DFT results

Ta_i in GaAs (gallium(III) arsenide) (charge +1, spin 1, about C3v symmetry, nucleus: As with 4 Ga at 2.38 to 2.46 Å, 5.08 Å from the atom with the most spin, mean of 3 alike) was studied in DD-PBE0 on HSE06 geometries, where its ⁷⁵As nuclear quadrupole coupling constant equals 42.5 MHz and its site spin magnetisation (Voronoi-cell integration) equals 0.009 electrons.